Computed values

r²SCAN predicts that RbKAgF6 (Cm) has a mean on site force constant (Rb) of 44 N/m, a mean on site force constant (K) of 24 N/m, a mean on site force constant (Ag) of 609 N/m and a mean on site force constant (F) of 97 N/m.
r²SCAN predicts that PbTiO3 (lead(II) titanate) (P2_1/m) has a mean on site force constant (Pb) of 113 N/m, a mean on site force constant (Ti) of 459 N/m and a mean on site force constant (O) of 188 N/m.
r²SCAN gives Ag2Zn(CO3)2 (R-3) a mean on site force constant (Ag) of 58 N/m, a mean on site force constant (Zn) of 123 N/m, a mean on site force constant (C) of 837 N/m and a mean on site force constant (O) of 371 N/m.
r²SCAN predicts that SrRuOsO6 (P312) has a mean on site force constant (Sr) of 86 N/m, a mean on site force constant (Ru) of 532 N/m, a mean on site force constant (Os) of 608 N/m and a mean on site force constant (O) of 207 N/m.
r²SCAN gives Fe5B2P (I4/mcm) a mean on site force constant (Fe) of 186 N/m, a mean on site force constant (B) of 195 N/m and a mean on site force constant (P) of 193 N/m.
r²SCAN gives HoTaO4 (holmium orthotantalate) (P2/c) a mean on site force constant (Ho) of 226 N/m, a mean on site force constant (Ta) of 594 N/m and a mean on site force constant (O) of 237 N/m.
r²SCAN gives alpha-trizinc diphosphate a mean on site force constant (Zn) of 189 N/m, a mean on site force constant (P) of 1014 N/m and a mean on site force constant (O) of 356 N/m.
r2SCAN+rVV10 predicts that Cs2NaBi (P63/mmc) has a mean on site force constant (Cs) of 23 N/m, a mean on site force constant (Na) of 20 N/m and a mean on site force constant (Bi) of 37 N/m.
r²SCAN predicts that alpha-sodium vanadium trioxide has a mean on site force constant (Na) of 51 N/m, a mean on site force constant (V) of 796 N/m and a mean on site force constant (O) of 261 N/m.
r²SCAN predicts that kusachiite (bismuth cuprate) has a mean on site force constant (Bi) of 213 N/m, a mean on site force constant (Cu) of 241 N/m and a mean on site force constant (O) of 158 N/m.
r²SCAN predicts that TeO3 (tellurium(VI) oxide) (P6_322) has a mean on site force constant (Te) of 646 N/m and a mean on site force constant (O) of 244 N/m.
r2SCAN+U+rVV10 predicts that MnCr2O8 (P-3) has a mean on site force constant (Mn) of 403 N/m, a mean on site force constant (Cr) of 925 N/m and a mean on site force constant (O) of 276 N/m.
r²SCAN gives Hf2FePtBi2 (I-42d) a mean on site force constant (Hf) of 171 N/m, a mean on site force constant (Fe) of 172 N/m, a mean on site force constant (Pt) of 182 N/m and a mean on site force constant (Bi) of 180 N/m.
r²SCAN gives MgGa2SiN4 (I-42m) a mean on site force constant (Mg) of 199 N/m, a mean on site force constant (Ga) of 296 N/m, a mean on site force constant (Si) of 543 N/m and a mean on site force constant (N) of 338 N/m.
r²SCAN predicts that Ag2CdGeS4 (I-42m) has a mean on site force constant (Ag) of 46 N/m, a mean on site force constant (Cd) of 84 N/m, a mean on site force constant (Ge) of 237 N/m and a mean on site force constant (S) of 135 N/m.
r²SCAN gives In3O3(PO4) (R3m) a mean on site force constant (In) of 302 N/m, a mean on site force constant (P) of 944 N/m and a mean on site force constant (O) of 289 N/m.
r²SCAN gives FeTi3S6 (P-31c) a mean on site force constant (Fe) of 56 N/m, a mean on site force constant (Ti) of 130 N/m and a mean on site force constant (S) of 133 N/m.
r²SCAN predicts that LaRu2Si2 (I4/mmm) has a mean on site force constant (La) of 94 N/m, a mean on site force constant (Ru) of 250 N/m and a mean on site force constant (Si) of 192 N/m.
r²SCAN gives Ta3B4 (Immm) a mean on site force constant (Ta) of 337 N/m and a mean on site force constant (B) of 235 N/m.
r²SCAN gives ScTaO4 (scandium orthotantalate) (Pnc2) a mean on site force constant (Sc) of 234 N/m, a mean on site force constant (Ta) of 521 N/m and a mean on site force constant (O) of 228 N/m.
r2SCAN+rVV10 predicts that gamma-selenious anhydride has a mean on site force constant (Se) of 476 N/m and a mean on site force constant (O) of 242 N/m.
r²SCAN gives K3PO4 (TKP) (Pnma) a mean on site force constant (K) of 48 N/m, a mean on site force constant (P) of 988 N/m and a mean on site force constant (O) of 293 N/m.
r2SCAN+rVV10 predicts that HfP2S8 (P-4n2) has a mean on site force constant (Hf) of 239 N/m, a mean on site force constant (P) of 374 N/m and a mean on site force constant (S) of 166 N/m.
r²SCAN gives Cs2NaAu3(CN)6 (P6_3/mmc) a mean on site force constant (Cs) of 22 N/m, a mean on site force constant (Na) of 50 N/m, a mean on site force constant (Au) of 202 N/m, a mean on site force constant (C) of 731 N/m and a mean on site force constant (N) of 629 N/m.
r²SCAN gives Ag2MnSnS4 (I-4) a mean on site force constant (Ag) of 42 N/m, a mean on site force constant (Mn) of 107 N/m, a mean on site force constant (Sn) of 217 N/m and a mean on site force constant (S) of 125 N/m.
r2SCAN+U gives FeHfSbO6 (P4_2nm) a mean on site force constant (Fe) of 221 N/m, a mean on site force constant (Hf) of 348 N/m, a mean on site force constant (Sb) of 559 N/m and a mean on site force constant (O) of 227 N/m.
r²SCAN gives ZrPO4 (Cm) a mean on site force constant (Zr) of 377 N/m, a mean on site force constant (P) of 792 N/m and a mean on site force constant (O) of 312 N/m.
r²SCAN gives AgZnGaS3 (Cm) a mean on site force constant (Ag) of 50 N/m, a mean on site force constant (Zn) of 108 N/m, a mean on site force constant (Ga) of 176 N/m and a mean on site force constant (S) of 151 N/m.
r²SCAN gives LiDyS2 (R-3m) a mean on site force constant (Li) of 16 N/m, a mean on site force constant (Dy) of 150 N/m and a mean on site force constant (S) of 104 N/m.
r²SCAN gives ordered Hf0.5Ti0.5N (P4/mmm) a mean on site force constant (Hf) of 288 N/m, a mean on site force constant (Ti) of 131 N/m and a mean on site force constant (N) of 220 N/m.
r²SCAN predicts that CaCuSi4O10 (P4/ncc) has a mean on site force constant (Ca) of 115 N/m, a mean on site force constant (Cu) of 249 N/m, a mean on site force constant (Si) of 768 N/m and a mean on site force constant (O) of 369 N/m.
r²SCAN gives SrMnRhO6 (P312) a mean on site force constant (Sr) of 87 N/m, a mean on site force constant (Mn) of 369 N/m, a mean on site force constant (Rh) of 600 N/m and a mean on site force constant (O) of 204 N/m.